According to PBEsol on r²SCAN geometries, Na_i in amorphous Nb2O5 (defect charge +1, ensemble average over cells) (remark: not checked against measurements; a learned potential made the glass) has a barrier to migrate 10 Å from its lowest site of 1.22 eV.